DFT results

Task: estimate the HSE06 result for Na3Ba3Sb2Bi in P-62m (sheared by +3.6% between the [11-20] and [0001] axes).
Answer: computed band gap 1.25 eV

Task: estimate the r2SCAN result for FeCoNi2B4 in Pm.
Answer: computed band gap 0.00 eV

Q: What does rev-vdW-DF2 give for LiTlBr2Cl2 in Cm?
A: The computed band gap is 1.25 eV.

Q: What does LDA (VWN) give for silicon carbide in P3m1 (sheared by +0.75% between the [11-20] and [0001] axes)?
A: The computed band gap is 1.66 eV.
When unstrained SiC (4H, P63mc) is measured, the band gap is 3.26 eV (indirect).

Task: estimate the HSE06 result for lithium thioantimonite in R-3.
Answer: computed band gap 2.72 eV

Task: estimate the r2SCAN result for Ru2Co5 in R-3m.
Answer: computed band gap 0.00 eV

Q: What does HSE06 give for ScPo in P63/mmc?
A: The computed band gap is 0.00 eV.

Q: What does mBEEF give for Ta4ZnGaC2 in P-6m2?
A: The computed band gap is 0.00 eV.

Task: estimate the AK13 result for GaAlBAs3 in Cm.
Answer: computed band gap 1.33 eV

Q: What does r²SCAN+D3(BJ) give for C26H28N4O2 in P2_1/c (under 1 GPa)?
A: The computed band gap is 2.10 eV.

Task: estimate the HSE06+D3 result for HfZr2S5Te in P1 (P1 configuration, 67% heteroatomic pairs).
Answer: computed band gap 1.38 eV

Q: What does HSE06 give for VCoSb in F-43m (spins tetrahedral) (remark: doubtful)?
A: The computed band gap is 0.35 eV.

Q: What does TASK give for sulphur dioxide in I4_1/amd?
A: The computed band gap is 0.00 eV.

Task: estimate the PBEsol result for Cu4Hg2SnGeO8 in Amm2.
Answer: computed band gap 0.00 eV

Task: estimate the PBEsol+DMFT result for Na2MnSiSe4 in P-4 (biaxial ε_∥ = +1%, (100) plane).
Answer: computed band gap 2.44 eV

Task: estimate the HSEsol result for NaAgTlAlS4 in I-4 (at the lattice parameters of CuAgTlAlS4).
Answer: computed band gap 2.42 eV

Task: estimate the MN12-SX result for K2Li4UO6 in P-3m1.
Answer: computed band gap 4.12 eV

Q: What does r2SCAN give for Mo4PtNi in P2/m?
A: The computed band gap is 0.00 eV.

Q: What does evGW0@r²SCAN give for CuAg3Hg2Si2S8 in P1?
A: The computed band gap is 1.34 eV.

Q: What does r2SCAN give for CsRbAgBi in Amm2?
A: The computed band gap is 1.02 eV.

Task: estimate the r2SCAN result for Mg4PdAg2 in R-3m.
Answer: computed band gap 0.00 eV

Q: What does GW (G₀W₀@r²SCAN) give for Hf2RuPdBi2 in I-42d?
A: The computed band gap is 0.47 eV.

Q: What does r2SCAN give for ZnTiGa2 in P4/mmm (at the lattice parameters of MgTiGa2)?
A: The computed band gap is 0.00 eV.

Task: estimate the HSE12s+SOC result for LuAsSb in P4/nmm (at the lattice parameters of CeAsSb).
Answer: computed band gap 0.00 eV